| Compound | Space group | System | Method | Remark | Result |
|---|---|---|---|---|---|
| AlO6Sr2V | Fm-3m, no. 225 | - | DFT-PBEsol | - | computed lowest direct bandgap 1.377 eV |
| Mg4O6SnZn | C2/m, no. 12 | - | DFT-PBEsol | - | ΔH_f -2.10 eV/atom |
| C2GeSi5 | Amm2, no. 38 | at p = 4.5 GPa | DFT (LDA) | - | average DOS within approximately ±0.2 eV of the Fermi level 0.157 states/eV per atom |
| Ag2Ni3Sn2 | R-3m, no. 166 | - | DFT (r2SCAN) | - | electrical resistivity at 300 K 13.3 uOhm cm |
| HgS2Zn | R3m, no. 160 | - | hybrid DFT (HSE06) | - | computed electronic band gap 1.22 eV |
| AgVZr | P4/nmm, no. 129 | at p = 2.5 GPa | AM05 | - | volume 16.9 A^3/atom |
| Cd2Mg5Te7 | R3m, no. 160 | - | DFT-PBEsol | - | computed electronic band gap 1.55 eV |
| MnMo2V | F-43m, no. 216 | - | MACE-MPA-0 (machine-learned potential) | - | bulk modulus B 241 GPa |
| AgCsS | P-6m2, no. 187 | - | DFT-PBEsol | - | elastic stiffness constant C13 15.10 GPa; elastic stiffness constant C33 49.28 GPa; elastic stiffness constant C44 14.65 GPa; VRH Poisson's ratio 0.279; aggregate compressional wave velocity V_P 3.400 km/s; aggregate shear-wave velocity V_S 1.883 km/s |
| FLi2O2Rh | P-3m1, no. 164 | - | DFT-PBEsol | - | ε(0) 18.7 |
| Cl2K | C2/m, no. 12 | - | DFT (r2SCAN) | - | mean high-frequency relative permittivity 2.823; mean long-wavelength refractive index 1.680 |
| Pd4Ni | Immm | - | MACE-MPA-0 (machine-learned potential) | without LO-TO splitting | highest phonon wavenumber at q = 0 (without LO–TO splitting) 193 cm⁻¹ |